Computed values

crystal	system	functional	remark	E(+4/+3) − Ev, 1L-WS2 [eV]
missing oxygen atom with 2 added hydrogen atoms near the monolayer-WS2/amorphous-HfO2 interface	1.1 Å into the a-HfO2 from interface 1	TASK	one site in one model; one charge is only metastable; the passivant doesn't stay bonded at the defect; the defect moves or rebonds away from this site; the same calculation in HSE06 missed its lab check	3.54